Calculations on an oxygen–nitrogen defect pair (O(i)–N(Ge)) in Ge (+1 charge state, lattice parameters fixed at experimental values) with r²SCAN yield a Ge Bader charge (mean of 2 atoms, 4.1 Å from defect centre) of -0.01 e, a Ge Bader charge (mean of 2 atoms, 4.6 Å from defect centre) of -0.01 e and a Bader effective charge of an individual Ge atom at a distance of 5.1 Å from the defect center of -0.01 e.